DFT results

Task: estimate the r²SCAN+rVV10 result for a Hf atom (bonded to 4 Br, and to 3 Cu of the surface) of intact adsorbed HfBr4 on bare (111)-oriented copper surface (coverage 1.14 per nm²).
Answer: shortest Hf–Br bond length 2.60 Å, maximum Hf–Br bond length 2.63 Å, d_min(Hf_ads–Cu_surf) 2.42 Å, maximum bond length r_max(Hf–Cu_surf) 3.23 Å and z coordinate relative to the highest non-hydrogen atom of the slab without adsorbate 2.2 Å